gas-phase DEA reaction GeOF + e⁻ → GeF⁻ + O by ωB97M-V//ωB97X-D3(BJ) (remark: not checked against measurements) => thermochemical onset at 0 K 3.03 eV
clean C54 TiSi2(001) surface, C atom (in C4F5; bonded to 2 F and 2 C; one of 2 alike) of reacted octafluorocyclobutane (split into F (on Ti), C4F5 (on Ti) and 2 × F (on Si and Ti)), areal coverage of 0.64 per square nanometer by r²SCAN ΔSCF on r²SCAN+rVV10 geometries (remark: not checked against measurements; the thin slab distorts; the surface is metastable, as it has a lower form; other products may be lower) => core-level C 1s binding-energy shift (relative to C bonded to 2 F and 2 C in gaseous C4F8, after adding the adsorbate-free surface's work function) -4.28 eV, initial-state part of the C 1s shift (relative to C bonded to 2 F and 2 C in gaseous C4F8, after adding the adsorbate-free surface's work function) -2.20 eV, final-state (screening) part of the C 1s shift (relative to C bonded to 2 F and 2 C in gaseous C4F8, after adding the adsorbate-free surface's work function) -2.08 eV
a single Mo adatom on one layer of pseudomorphic Ag on W(110) by transition-state theory on RPBE with r²SCAN+rVV10's prefactor (remark: not checked against measurements; the clean slab's structure differs between functionals; the added element's arrangement is assumed; only a scale, as the barrier is under 3 kT) => rate constant k_hop(400 °C) per path, easiest direction 8.8e+10 s⁻¹
gas-phase dissociative ionization e⁻ + Si(NMe2)(OH) → Si(NMe2) + OH⁺ + 2 e⁻ by r²SCAN-D4//ωB97X-D3(BJ) (remark: not checked against measurements) => thermochemical onset at 0 K 17.96 eV
hydroxylated m-ZrO2(-111), bridging OH coverage 4.5 nm⁻², reaction O-H* + Ru(tmm)(CO)3 → O-Ru(CO)3(tmm·H)* (Ru(tmm)(CO)3 = tricarbonyl(trimethylenemethane)ruthenium) at a full inhibitor layer of butylphosphonic acid (bound by BuPO3H2 + OH* → PC4H10O3* + H2O; 4.5 per nm²), 1.33 nm² periodic slab model by HSE06-D3(BJ)//r²SCAN+rVV10 (remark: not checked against measurements; a structure isn't fully relaxed; from a constrained structure, not a true saddle; other bonds change too; the reference layer relaxed to a lower form) => apparent activation energy relative to the separated reactants 6.70 eV, activation energy from the adsorbed state 7.29 eV, ΔETS = ETS(with inhibitor) − ETS(without inhibitor), best site on each surface 6.51 eV
W/o-Hf0.5Zr0.5O2/W stack in short circuit ((001)-oriented Pca2_1 film, (110)-oriented metal), 8 cation planes thick, ordered alloy, bcc W strained to fit the film, abrupt single-domain model, polarization counted from cubic fluorite, with 1/2 O removed and 1/2 F added for each outermost cation at its top interface, polarized toward the top interface, planes counted from the interface that the polarization points away from by r²SCAN+rVV10 (remark: not checked against measurements) => layer-resolved density of states at EF for cation layer 1 0.090 per eV per cation, layer-resolved density of states at EF for cation layer 2 0.0050 per eV per cation, layer-resolved density of states at EF for cation layer 3 0.00027 per eV per cation, layer-resolved density of states at EF for cation layer 4 2.1e-05 per eV per cation, layer-resolved density of states at EF for cation layer 5 4.8e-05 per eV per cation, layer-resolved density of states at EF for cation layer 6 0.00060 per eV per cation
amorphous SiO2 surface with an OH density of 4.1 nm⁻², reaction Mo(CO)6 → Mo(CO)5* + CO at a full inhibitor layer of butyl(dimethylamino)dimethylsilane (bound by SiMe2(nBu)(NMe2) + H* → SiC6H15* + C2H7N; 2.1 per nm²), less one molecule per cell,, 1.45 nm² periodic slab model by optB88-vdW//r²SCAN+rVV10 (remark: not checked against measurements; one patch of a glass that a learned potential made; the slab has a lower form) => apparent activation energy relative to the separated reactants 0.55 eV, activation energy from the adsorbed state 1.31 eV, ΔETS = ETS(with inhibitor) − ETS(without inhibitor), best site on each surface 0.40 eV, reaction energy with the products still adsorbed, referenced to the separated reactants 0.15 eV, ΔE, separated reactants → separated products 0.45 eV
a single Al adatom at an A step (with a square microfacet) of Cu(111) by transition-state theory on r²SCAN+rVV10 (remark: this method missed its lab check on barriers; the prefactor is assumed, and may be tenfold off; only a scale, as the barrier is under 3 kT) => exchange rate per path for step descent at 400 °C 2.1e+11 s⁻¹
SiO2 on polar-face Al0.25Ga0.75N, O atom (bonded to 1 Si at 1.67 Å, 1 Al at 1.95 Å and 1 Ga at 2.20 Å; 0.8 Å into the amorphous SiO2 from the interface at the metal face (0001) of Al0.25Ga0.75N) in a stack by HSE06 (remark: one small model of the interface) => O IAO charge (ground state) -0.86 e
adsorbed H atom on CoSi(100) with mixed Co–Si termination, most favorable site, 1.3 H atoms nm⁻² by rev-vdW-DF2 => lowest of the three H normal-mode frequencies in a rigid host 500 cm⁻¹, median of the three hydrogen vibration frequencies in the rigid-lattice approximation 907 cm⁻¹, wavenumber ν̃ of the highest of three localised hydrogen vibrations in a static lattice 1386 cm⁻¹
gas-phase dissociative ionization e⁻ + GaMe2(acac) → GaMe2⁺ + acac + 2 e⁻, acac: acetylacetonato by PBE0-D3(BJ)//ωB97X-D3(BJ) (remark: not checked against measurements) => thermochemical onset at 0 K 10.48 eV
aqueous species Cu(C2H3N3)(H2O)5²⁺, octahedral, doublet, ligand bound by 1 ring N, protonated at ring N; ligand, in any protonation state: 1,2,3-triazole by B3LYP-D4/C-PCM with 12 explicit outer waters => mean Cu–N_ring bond distance 2.005 Å, average Cu–Ow bond distance 2.183 Å, number of solute–H···OH₂ hydrogen bonds to the outer waters 11, count of accepted hydrogen bonds from outer-sphere water 5